Formula & Case & Method & Remark & Calculated band centre of the I p gap band above the VBM [eV] & Calculated bottom of the I p level in the gap, above the valence band edge [eV] & Calculated top of the I p level in the gap, above the valence band edge [eV] & I p gap-state occupancy [%] & Iodine share of the iodine p level in the band gap [%] \\
\hline
P42/mnm phase of SnO2 containing 1.7×10²¹ iodine atoms per cm³ in place of 3.12% of its oxygen atoms & neutral dopant superlattice, lattice fixed at the undoped r2SCAN value, C_s site, without SOC & r²SCAN & not checked against measurements; the host is distorted throughout the cell; another form is close in energy, and other methods may prefer it & 0.44 & 0.28 & 0.54 & 100 & 32 \\